DFT results

* Si2CN4 [Aea2], -1% biaxial strain in the (001) plane: SCAN0 theoretical electronic band gap 6.91 eV
* Mg2Cu2Al [#71], at the lattice parameters of Mg2Pd2Al: hybrid DFT (HSE06) theoretical electronic band gap 0.00 eV
* Cu2InAlS4 [#121], uniaxially strained by -1.5% along [001]: HISS theoretical electronic band gap 2.42 eV
* Hf2CrN3 [Immm]: AM05 theoretical electronic band gap 0.00 eV
* Y2VAsO8 [#119]: revTPSS theoretical electronic band gap 3.57 eV
* GaAs [#136], +1.2% (001) biaxial strain: r2SCAN0 theoretical electronic band gap 2.14 eV; vs experimental value: unstrained GaAs (cubic, F-43m): band gap = 1.4 eV (298 K)
* CsMg3ZnPAs2 [#25]: vdW-DF3-opt1 theoretical electronic band gap 1.04 eV
* GaB2 [#191]: hybrid DFT (HSE06) theoretical electronic band gap 0.00 eV
* CsNaLa2O4 [#187]: hybrid DFT (HSE06) theoretical electronic band gap 4.43 eV
* AgAlSe2 [P-4m2], +2.4% biaxial strain in the (001) plane: PBEsol+D3(BJ) theoretical electronic band gap 0.63 eV; vs experimental value: unstrained AgAlSe2 (chalcopyrite, I-42d): band gap = 2.55 eV
* In3Al3Sb5As [#156]: HSE12 theoretical electronic band gap 0.66 eV
* V5S4 [#87]: hybrid DFT (HSE06) theoretical electronic band gap 0.00 eV
* InAl4N3As2 [#119]: hybrid DFT (HSE06) theoretical electronic band gap 0.00 eV
* eta-AuSn4 [#68], uniaxially strained by -3% along [100]: MVS theoretical electronic band gap 0.00 eV
* FrBa2F5 [#139]: PBEsol+SOC theoretical electronic band gap 5.50 eV
* KMg4Sb3 [#166], +1% (0001) biaxial strain: evGW0@r2SCAN theoretical electronic band gap 1.47 eV